- threefold-coordinated Si atom bonded to two Ge and one Si close to the interface between a HfO2/SiO2 bilayer and Si0.75Ge0.25(001) epitaxially strained to Si, 0.6 Å into the Si0.75Ge0.25 from interface 4, the lower (001) face of Si0.75Ge0.25 against SiO2, total charge 0, reaction: Si-H + HF → Si-F + H2: HISS (remark: one path at one site in one model; the products have a lower arrangement; not checked against measurements) energy of the reaction end point, taking the isolated charge-neutral passivated site plus HF(g) as zero -0.21 eV
- As dangling bond (backed by one Al, one Ga and one In) near the interface of Al2O3 on As-terminated In0.5Ga0.5As(001), 1.0 Å into the In0.5Ga0.5As from interface 2, the lower As-terminated (001) face of In0.5Ga0.5As against Al2O3, total charge 0, reaction: As-H + HF → As-F + H2: HISS (remark: one path at one site in one model; an end point may not be fully relaxed; not checked against measurements) energy of the reaction end point, taking the isolated charge-neutral passivated site plus HF(g) as zero 1.04 eV, ΔE(∞), reactants and products each at infinite separation 0.54 eV